{"compound": "AlSiO₃ (101̄0) surface", "space_group": "#162", "system": "8.2 Å film", "method": "r2SCAN+D4", "ionisation energy [eV]": 6.11}
{"compound": "Cs₂SnBr₄I₂ (100) surface", "space_group": "#139", "system": "4.0 Å film", "method": "AM05", "ionisation energy [eV]": 5.91}
{"compound": "lanthanum silver oxide (LaAgO)", "space_group": "#129", "system": "(100) slab, 10.0 Å film", "method": "HSE06", "ionisation energy [eV]": 2.31}
{"compound": "LaMnSbO₆ (112̄0) surface", "space_group": "#149", "system": "5.1 Å film", "method": "vdW-DF-cx", "ionisation energy [eV]": 5.73}
{"compound": "W₂Se₃Te", "space_group": "#6", "system": "freestanding sheet, 1 layer", "method": "LDA", "remark": "doubtful", "ionisation energy [eV]": 5.44}
{"compound": "BaHOCl (010) surface", "space_group": "#62", "system": "9.5 Å film", "method": "PBEsol", "ionisation energy [eV]": 5.70}
{"compound": "barium calcium oxide (BaCaO₂)", "space_group": "#62", "system": "(010) slab, 3.7 Å film", "method": "HSEsol", "ionisation energy [eV]": 3.13}
{"compound": "CsPdBr3", "space_group": "C2/c", "system": "(110) surface, 12.7 Å film", "method": "HSE06", "ionisation energy [eV]": 6.12}